## β-Si3N4(0001) surface with 6.0 NH2 groups and 6.0 NH groups per nm², etch step (*N)2(*NH)SiCl + H2O(g) → (*N)2(*NH)Si(OH) + HCl(g) (H2O replacing Cl), 1.50 nm² surface cell
r2SCAN+rVV10 results
remark: the saddle may be that of another motion
zero-point correction to the activation barrier (from the adsorbed state): -0.04 eV
zero-point correction to the transition-state energy (relative to the separated reactants): 0.04 eV

## Ge(110) surface with each topmost Ge atom bonded to one H atom, etch step (*Ge)(*GeH)GeF2 + HF(g) + HF(g) → (*Ge)GeF3 + *GeH2 + HF(g) (HF breaking the Ge-Ge chain bond, with a second HF as the proton's relay; once the site has reacted with 1 HF), 1.36 nm² surface cell
r2SCAN+rVV10 results
zero-point correction to the activation barrier (from the adsorbed state): -0.18 eV
zero-point correction to the transition-state energy (relative to the separated reactants): -0.02 eV
zero-point correction to the co-adsorption energy of both molecules before reaction: 0.16 eV
zero-point correction to the reaction energy (from the separated reactants to the separated products): 0.02 eV

## otherwise unpassivated AlSb(110) surface, reaction CH3* + H* → CH4(g) (recombinative desorption) at two bonded surface atoms (Al-CH3 and Sb-H), 1.61 nm² surface cell
r2SCAN+rVV10 results
zero-point correction to the activation barrier: -0.04 eV
zero-point correction to the reaction energy (to the separated products): 0.07 eV

## otherwise unpassivated GaN(10-10) surface, reaction CH3* + H* → CH4(g) (recombinative desorption) at two bonded surface atoms (In-CH3 and N-H), 1.32 nm² surface cell
r2SCAN+rVV10 results
zero-point correction to the activation barrier: -0.15 eV
zero-point correction to the reaction energy (to the separated products): -0.07 eV

## non-crystalline SiO2 with 4.1 surface OH per nm², reaction O-H* + O-B(OH)2* → (O)2B(OH)* + H2O (condensation; following O-H* + BCl3 → O-BCl2* + HCl and then O-BCl2* + H2O → O-BCl(OH)* + HCl and then O-BCl(OH)* + H2O → O-B(OH)2* + HCl; the grafted B is bonded to one O of the surface), 1.45 nm² surface cell
r2SCAN+rVV10 results
remark: one patch of a glass that a learned potential made
zero-point correction to the activation barrier: -0.10 eV
zero-point correction to the reaction energy (to the separated products): -0.10 eV

## clean Ta(110), reaction WCl4* → WCl3* + Cl* (further dissociation; following WCl5 → WCl4* + Cl*; the grafted W is bonded to four Ta of the surface), 1.23 nm² surface cell
r2SCAN+rVV10 results
remark: the starting surface has a lower form
zero-point correction to the activation barrier: -0.01 eV

## β-ZrF4(-111) surface, ligand transfer F* + HCOOH → HCOO* + HF, which hands HCOO to a top Zr atom (originally bonded to 6 F), 1.80 nm² surface cell
r2SCAN+rVV10 results
remark: the saddle may be that of another motion
zero-point correction to the activation barrier (from the adsorbed state): -0.09 eV
zero-point correction to the transition-state energy (relative to the separated reactants): -0.02 eV

## (001)-(2×1) surface of Ge, clean away from the reaction site, reaction SiH3* → SiH2* + H* (decomposition of an adsorbed fragment; the group's H moves to a surface Ge atom that is three or more bonds from its site, and its Si atom bonds to a surface Ge atom that is two bonds from its site) at the two atoms of one dimer (Ge-SiH3 and Sn-H), 2.56 nm² surface cell
r2SCAN+rVV10 results
remark: a bare dimer is flat rather than buckled in some state; a structure isn't fully relaxed
zero-point correction to the activation barrier: -0.11 eV

## bare Cu(100), reaction WCl5 → WCl4* + Cl* (dissociative adsorption), 1.01 nm² cell
r2SCAN+rVV10 results
zero-point correction to the activation barrier (from the adsorbed state): -0.02 eV
zero-point correction to the transition-state energy (relative to the separated reactants): -0.01 eV
zero-point correction to the adsorption energy before reaction: 0.01 eV
zero-point correction to the reaction energy (from the separated reactants to the product): 0.00 eV

## clean Si0.5Ge0.5(001)-(2×1) strained to Si (−2.0%), reaction Si2H6(g) → Si2H5* + H* (dissociative adsorption; Si2H5 goes to the Ge atom and H to the Si atom) at the two atoms of one dimer (bare Si and bare Ge), 2.36 nm² surface cell
r2SCAN+rVV10 results
remark: one random arrangement of the alloy
zero-point correction to the activation barrier (from the adsorbed state): 0.00 eV
zero-point correction to the transition-state energy (relative to the separated reactants): -0.01 eV
zero-point correction to the adsorption energy before reaction: -0.01 eV
zero-point correction to the reaction energy (from the separated reactants to the product): 0.03 eV

## clean TiN(100), reaction SiH2(NEt2)2 → SiH2(NEt2)* + NEt2* (dissociative adsorption), 1.16 nm² surface cell
r2SCAN+rVV10 results
remark: crowded by its periodic images; its electronic state is in doubt
zero-point correction to the activation barrier (from the adsorbed state): -0.09 eV
zero-point correction to the transition-state energy (relative to the separated reactants): -0.03 eV

## hydroxylated rutile SnO2(110) with 4.7 terminal OH and 4.7 bridging OH per nm², reaction O-H* + Sn(dmamp)2 → O-Sn(dmamp)* + Hdmamp (first ligand exchange; dmamp = 1-dimethylamino-2-methyl-2-propoxo), 1.29 nm² surface cell
r2SCAN+rVV10 results
remark: crowded by its periodic images; sensitive to the slab's thickness
zero-point correction to the activation barrier (from the adsorbed state): -0.13 eV
zero-point correction to the transition-state energy (relative to the separated reactants): -0.10 eV

## AlOF in the amorphous phase, ligand transfer F* + Zn(C2H5)2 → C2H5* + ZnF(C2H5), which hands C2H5 to a top Al atom (originally bonded to 4 F and 2 O), 1.39 nm² surface cell
r2SCAN+rVV10 results
remark: one site of one small amorphous model; the starting site has a lower form
zero-point correction to the activation barrier (from the adsorbed state): -0.02 eV
zero-point correction to the transition-state energy (relative to the separated reactants): -0.03 eV
zero-point correction to the adsorption energy before reaction: 0 eV

## hydroxylated Al2O3(0001) of the α phase, with 15.3 bridging OH groups per nm², reaction O-Si(SiCl3)Cl2* + H2O → O-Si(SiCl3)Cl(OH)* + HCl (co-reactant's ligand exchange; following O-H* + Si2Cl6 → O-Si(SiCl3)Cl2* + HCl; the grafted Si is bonded to one O and two OH of the surface; SiCl3 = trichlorosilyl), 1.37 nm² supercell
r2SCAN+rVV10 results
remark: the saddle may be that of another motion
zero-point correction to the activation barrier (from the adsorbed state): 0.00 eV
zero-point correction to the transition-state energy (relative to the separated reactants): 0.08 eV

## bare anatase TiO2(001), etch step *TiF3 + HF(g) → *TiF3-F + H (on 1 OH) (HF splitting its H-F bond; once the site has reacted with 3 HF), 1.28 nm² surface cell
r2SCAN+rVV10 results
remark: the surface is metastable, as it has a lower form
zero-point correction to the activation barrier (from the adsorbed state): 0.00 eV
zero-point correction to the transition-state energy (relative to the separated reactants): 0.08 eV
zero-point correction to the adsorption energy before reaction: 0.08 eV
zero-point correction to the reaction energy (from the separated reactants to the product): 0.12 eV

## (-111) surface of monoclinic HfO2, hydroxylated with 2.3 terminal and 2.3 bridging OH per nm², reaction O-H* + SiI4 → O-SiI3* + HI (first ligand exchange), 1.31 nm² supercell
r2SCAN+rVV10 results
remark: the reference surface relaxed to a lower form; the saddle may be that of another motion; the surface rearranged as it relaxed
zero-point correction to the activation barrier (from an intermediate): -0.14 eV
zero-point correction to the transition-state energy (relative to the separated reactants): 0.01 eV